First-principles data

formula; space group; case; method; remark; isotropic part a_iso of the ¹⁸¹Ta hyperfine tensor [MHz]
ordered Hf0.5Zr0.5O2; No. 7; tantalum incorporated on the hafnium sublattice complexed with interstitial oxygen, polar orthorhombic phase, Hf and Zr in alternate (001) planes, charge -2, spin 1/2, about C1 symmetry, nucleus: Ta with 8 O at 2.00 to 2.65 Å, part of the defect and with the most spin; HSE06 hybrid DFT; "transition-metal guests' couplings missed their lab check; much of the isotropic part may be the PAW potential's error; the PAW potential made test molecules' isotropic parts too large; the orbital term is left out, and may be large; the isotropic part lacks core polarization; in a test radical the isotropic part was over 25% off the all-electron value"; -393
monoclinic hafnia; -; tantalum incorporated on the hafnium sublattice complexed with hydrogen in an interstitial position, charge +1, spin 1/2, about C1 symmetry, nucleus: Ta with 7 O at 2.06 to 2.19 Å and 1 H at 2.35 Å, part of the defect and with the most spin; PBEsol on HSE06 geometries; "transition-metal guests' couplings missed their lab check; this charge is never the stable one; much of the isotropic part may be the PAW potential's error; the PAW potential made test molecules' isotropic parts too large; the orbital term is left out, and may be large; the isotropic part lacks core polarization"; -274